According to r²SCAN, cubic ZrCu2Zn in Fm-3m has a net magnetization of 0.00 μ_B/atom. At the r2SCAN+rVV10 level, orthorhombic LaNdTe3 in Pnma (remark: 4f moments left out) shows a net magnetization of 0.00 μ_B/atom. At the r²SCAN level, hexagonal LiCr2B6 in P6/mmm shows a net magnetization of 0.00 μ_B/atom. At the r²SCAN level, orthorhombic LiNbO3 in Pnma shows a net magnetization of 0.00 μ_B/atom. At the r²SCAN level, tetragonal MgTiGa2 in P4/mmm shows a net magnetization of 0.00 μ_B/atom. At the HSE level, LuTa3O9 in P21/m shows a net magnetization of 0.00 μ_B/atom. According to HSEsol, monoclinic YAg16In15Se16S16 in C2 has a net magnetization of 0.00 μ_B/atom. According to B3LYP, CrSi28C3 in I-43m has a net magnetization of 0.00 μ_B/atom. At the r2SCAN+rVV10 level, cubic In7GaSb8 in F-43m shows a net magnetization of 0.00 μ_B/atom. According to DFT-LDA, tetragonal Ti4TaN4 in I4/m has a net magnetization of 0.00 μ_B/atom. According to r2SCAN+rVV10, K8Pb3SnCl16 in C2/m has a net magnetization of 0.00 μ_B/atom. According to vdW-DF-cx, monoclinic Sb4P3O16Se in Cm (remark: the magnetic order is undecided) has a net magnetization of 0.04 μ_B/atom. According to r²SCAN, Sr2Cu3Sn5 in Ibam has a net magnetization of 0.00 μ_B/atom. At the r²SCAN level, Ba3Ti2O6 in I4/mmm shows a net magnetization of 0.00 μ_B/atom. At the r²SCAN level, Sc3AlB in Pm-3m shows a net magnetization of 0.00 μ_B/atom. According to r²SCAN, cubic ScAg3Zn8 in Pm-3m has a net magnetization of 0.00 μ_B/atom. According to r2SCAN+U, triclinic Li2CoTi4O4(PO4)4 in P1 (remark: the magnetic order is undecided) has a net magnetization of 0.10 μ_B/atom. According to r²SCAN, ullmannite-type BiIrSe has a net magnetization of 0.00 μ_B/atom. According to r²SCAN, tetragonal Ni3Pt7 in P4/mmm (remark: the magnetic order is undecided) has a net magnetization of 0.00 μ_B/atom. At the HSE level, monoclinic CaBiO3 in P21/c shows a net magnetization of 0.00 μ_B/atom. At the r²SCAN level, RbHf5Te8 in C2/m shows a net magnetization of 0.00 μ_B/atom. At the r²SCAN level, KHf2(AsO4)3 in R-3c shows a net magnetization of 0.00 μ_B/atom. At the DFT-LDA level, SrIr2Ge2 in I4/mmm shows a net magnetization of 0.00 μ_B/atom. At the r²SCAN level, hexagonal La3AgSnS7 in P63 shows a net magnetization of 0.00 μ_B/atom. According to r²SCAN, trigonal Ta2W3Mo4 in P-3m1 has a net magnetization of 0.00 μ_B/atom. According to HSE, trigonal BaCa2MgSi2O8 in P-3 has a net magnetization of 0.00 μ_B/atom. At the r2SCAN+rVV10 level, monoclinic Hf3C2 in C2/m shows a net magnetization of 0.00 μ_B/atom. At the r²SCAN level, L12 MnPd3 in Pm-3m (remark: the magnetic order is undecided) shows a net magnetization of 0.00 μ_B/atom. According to r2SCANh, Sn7MoO16 in C2 has a net magnetization of 0.00 μ_B/atom. According to r2SCAN+rVV10, tetragonal SrRh2Sb2 in P4/nmm (remark: the magnetic order is undecided) has a net magnetization of 0.00 μ_B/atom. According to vdW-DF-cx, trigonal PtS2 in P-3m1 has a net magnetization of 0.00 μ_B/atom. At the r2SCAN+rVV10 level, BaSn2S3 in P21/m shows a net magnetization of 0.00 μ_B/atom.